Simulation summary

Hg4SiGe3 (Pmm2) / r²SCAN (remark: doubtful: two programs disagree under PBEsol) / mean distance from the Hg site to its 4 nearest neighbours: 2.836 Å
HgZn3Se2Te2 (Cm, #8) / HSE / mean distance from the Hg site to its 4 nearest neighbours: 2.712 Å
ordered HgS0.25Se0.75 (Cm, #8) / r²SCAN / mean distance from the Hg site to its 4 nearest neighbours: 2.651 Å
Hg2Zn2Se3Te (Cm, #8) / r²SCAN / mean distance from the Hg site to its 4 nearest neighbours: 2.679 Å
MgHg2Se2Te (Cm, #8) / r²SCAN / mean distance from the Hg site to its 4 nearest neighbours: 2.739 Å
Hg3Zn2STe4 (Cm) / r²SCAN / mean distance from the Hg site to its 4 nearest neighbours: 2.774 Å